Simulation summary

PtAgSbO6 in P-31c, No. 163 | r2SCAN | calculated band gap: 0.0 eV